Formula	Symmetry	Case	Theory	Remark	Result
Ni	-	(311) facet, 11.5 Å film	r2SCAN meta-GGA	-	net magnetic moment 0.74 μB/atom
In<sub>3</sub>AlO<sub>6</sub>	P-6m2, No. 187	Se<sub>O</sub> (next to 4 In), 1 in 18	CAM-B3LYP	-	theoretical widest gap near the Fermi level 4.817 eV; theoretical gap between filled and empty levels 4.817 eV
Ag<sub>4</sub>CuIn	P4/mmm, No. 123	neutral V<sub>Cu</sub>, 24-atom cell, from the pure elements	r2SCAN+D3(BJ)	-	formation energy 0.45 eV
Mg<sub>15</sub>Mn	P-6m2, No. 187	-	PBEsol+DMFT	-	largest lasting moment of a d shell in the paramagnet 3.133 μB; largest instantaneous moment of a d shell 3.265 μB
ZrIr<sub>2</sub>In	P4/mmm, No. 123	Ta<sub>Zr</sub>, 1 in 8	r2SCAN meta-GGA	-	substitution energy 1.45 eV
Hf<sub>2</sub>Zn<sub>3</sub>	Cmcm, No. 63	(001) facet, 4.2 Å film	HISS	-	theoretical band gap 0.00 eV
MnAu<sub>2</sub>Sn<sub>6</sub>	Immm, No. 71	(100) facet, 9.0 Å film	MACE-MPA-0 (machine-learned potential)	-	surface energy 0.49 J/m2
Sr<sub>6</sub>AgIn	C2/m, No. 12	neutral In<sub>Sr</sub> (13-fold site), 32-atom cell, from the pure elements	HSE06 hybrid DFT	doubtful: it includes the strain energy of another functional's geometry	formation energy 0.30 eV
HfRhPtZn	I-4m2, No. 119	Ni<sub>Pt</sub>, 1 in 8	r2SCAN+rVV10	-	substitution energy 1.37 eV
La<sub>4</sub>CoBiSb	Amm2, No. 38	-	HISS+SOC	-	theoretical band gap 0.00 eV
Mg<sub>3</sub>CdSn<sub>2</sub>O<sub>8</sub>	Imm2, No. 44	Cl<sub>O</sub> (next to 1 Cd, 2 Mg and 1 Sn), 1 in 16	LAK	-	theoretical widest gap near the Fermi level 2.372 eV; theoretical gap between filled and empty levels 0.000 eV
SrAuBiSe<sub>3</sub>	P2<sub>1</sub>/m, No. 11	(010) facet, 12.2 Å film	r2SCAN meta-GGA	-	ionization energy 5.51 eV
K<sub>2</sub>NaSbO<sub>4</sub>	I-4, No. 82	(100) facet, 9.2 Å film	HSE06 hybrid DFT	-	theoretical band gap 4.31 eV
ThAsS	P4/nmm	(100) surface, 9.9 Å film	TM	-	theoretical band gap 0.00 eV
Au<sub>5</sub>Ag	P4/mmm, No. 123	Mg<sub>Ag</sub>, 1 in 4	HSE06 hybrid DFT	-	density of states within about 0.4 eV of the Fermi level 0.243 states/eV per atom
Hf<sub>3</sub>Ru<sub>2</sub>Ir	P4/mmm, No. 123	neutral Ru<sub>Ir</sub>, 24-atom cell, from the pure elements	AM05	doubtful: it includes the strain energy of another functional's geometry	formation energy 0.20 eV